We ran GGA-PBEsol on Co substituting for Ni at the Σ7 (321)[-111] symmetric tilt grain boundary in CsCl-type NiAl (1.09 solute atoms per nm²) (remark: the functionals differ on the solute's moment) and found that its magnetic moment of the Co solute is 0.00 μB.